Computed values

Rh5CoAl4, (110) film, about 8 Å thick, with Ni for the outermost Al
functional: DFT-HSE06
remark: doubtful
work function φ: 4.53 eV

cubic Hf3N4 [I-43d], Ir substituting for Hf, 1 in 12
functional: DFT-HSE06
theoretical HOMO-LUMO energy gap ΔE_HL: 0.723 eV
net spin magnetisation per cell: 1 μ_B
maximum atom-resolved spin moment: 0.536 μ_B

Cr3Hf [No. 12], substitutional scandium impurity at the hafnium site (Sc_Hf) (16-fold site), on 1 of 9 sublattice sites
functional: DFT-r2SCAN
energy of substitution: 0.74 eV

(110) Al2CoFe surface [No. 225], film thickness 10.0 Å
functional: EAM (force field)
surface energy per unit area: 1.32 J/m²